DFT results

When Ti4V7Al (space group #164) is calculated with DFT (r2SCAN), the maximum local magnetic moment is 2.16 μB, the magnetic polarization J is 0.02 T and the magnitude of the spin polarization at the Fermi level is 7 %. We ran r²SCAN+U on LaTi3O6 (space group #9) and found that its density ρ is 4.84 g/cm3 and its energy relative to competing phases is 140 meV per atom. When CoTi2Te5 (space group #162) is calculated with r²SCAN+rVV10 (remark: the magnetic order is undecided), the net magnetization is 0.04 μB/atom. We ran DFT (r2SCAN) on ZnAlGeN3 (space group P61) and found that its net magnetization is 0.00 μB/atom. We ran DFT (r2SCAN) on KSrGeNbO6 (space group P63/mmc) and found that its shear modulus G is 98 GPa and its Young's modulus E is 248 GPa. We ran DFT (r2SCAN) on Mg2MnH6 (space group #225) and found that its E_form is -0.21 eV per atom. We ran DFT (r2SCAN) on Mn3Al9Si (space group P63/mmc) and found that its E_form is -0.23 eV per atom. When MgAl2TiO6 (space group #33) is calculated with r²SCAN+rVV10, the E_form is -3.32 eV per atom. When BeMnF6 (space group P21/c) is calculated with DFT (r2SCAN), the E_form is -2.92 eV per atom. We ran r²SCAN+rVV10 on MgNi2Bi (space group #147) (remark: the magnetic order is undecided) and found that its maximum local magnetic moment is 0.81 μB, its magnetic polarization J is 0.13 T, its magnitude of the spin polarization at the Fermi level is 39 % and its energy gain of the FM state over the most stable alternative spin configuration is 0.0 meV per magnetic atom. When CaMn2F6 (space group Immm) is calculated with r²SCAN+U, the E_form is -3.36 eV per atom. We ran DFT (PBEsol) on WMn3Al4Si4 (space group #129) and found that its fully quasi-harmonic average linear thermal expansivity at 300 K using the PBEsol functional is 8.6 ppm/°C and its fraction of the positive contribution to thermal expansion canceled by modes with negative Grüneisen parameters at 300 K (PBEsol) is 0.00 %. When Al2RhSe5 (space group #12) is calculated with DFT (r2SCAN), the net magnetization is 0.00 μB/atom. When Cu2FeF6 (space group #2) is calculated with r²SCAN+U, the E_form is -2.02 eV per atom. When CaAg4O3 (space group #1) is calculated with DFT (r2SCAN), the E_form is -0.88 eV per atom. We ran DFT (r2SCAN) on Cu5Si3 (space group P21/m) and found that its E_form is -0.02 eV per atom.